When substitutional beryllium on an tungsten site in a-W4N (site-averaged) is calculated with r2SCAN (remark: a learned potential made the glass), the μ(Be) is 0 Bohr magnetons and the distance between Be and the closest atom is 2.12 Å.

When an Be atom dissolved interstitially in amorphous W64B20N16 (initially placed in the largest voids and relaxed, averaged over sites) is calculated with r2SCAN (remark: a learned potential made the glass), the atomic magnetic moment of Be at the saddle of the minimum-barrier hop is 0 Bohr magnetons and the distance from Be to its nearest atom at the easiest hop's saddle is 1.66 Å.

When an Be atom dissolved interstitially in amorphous ZrB2 (initially placed in the largest voids and relaxed, averaged over sites) is calculated with r2SCAN (remark: a learned potential made the glass), the local magnetic moment of Be in the relaxed position is 0 Bohr magnetons and the relaxed NN distance around Be is 1.92 Å.